Q: What does DFT (r2SCAN) give for tetragonal Pt12ScY3 (space group P4/mmm)?
A: The electrons per atom (filled shells, Y 4d) is 2.2, the band centre from the Fermi level (filled shells, Y 4d) is -3.37 eV, the electrons per atom (filled shells, Sc 3d) is 1.8, the band centre from the Fermi level (filled shells, Sc 3d) is -3.09 eV, the electrons per atom (filled shells, Pt 5d) is 9.0 and the band centre from the Fermi level (filled shells, Pt 5d) is -3.10 eV.

Q: What does DFT (r2SCAN) give for Hf2CuN (space group Cmcm)?
A: The interband ε2 (3 eV) is 11 and the interband ε2 (5 eV) is 7.0.

Task: estimate the DFT (r2SCAN) result for orthorhombic RuMnLa (space group Imma).
Answer: resistivity times mean free path along worst axis 34.5 ×10⁻¹⁶ Ω m²

Q: What does DFT (r2SCAN) give for orthorhombic PtPdAgO4 (space group Imma)?
A: The electron mass (along c) is 0.72 m_e, the electron mass (along a) is 0.76 m_e and the electron mass (along b) is 1.2 m_e.